First-principles data

Crystal; Space group; System; Method; Result
TiWSi; Pnma; neutral Ti vacancy, 24-atom cell, from the pure elements; r2SCAN; formation energy 3.75 eV
In4GaPAs4; Cm, #8; (010) facet, 8.4-Å-thick slab; r2SCAN; surface energy 0.59 J/m²